Nb3Te4 [P63/m], Sc substituting for Nb, 5.56% Sc by DFT (r2SCAN) => lattice parameter a 10.86 Å, cell parameter along the c axis 3.699 Å, doped-site bond distance d_avg, averaged over the 8 nearest neighbours 3.018 Å, relative variation of the volume per atom 1.325 %
Al1 C1 Cr1 Hf1 [P-6m2, #187], point defect Pb_Al (next to 6 Al and 6 Cr), 1-in-8 replacement by PBEsol+DMFT => maximum dynamically screened moment of a d shell in the paramagnetic state 1.157 Bohr magnetons, max. instantaneous d moment 2.252 Bohr magnetons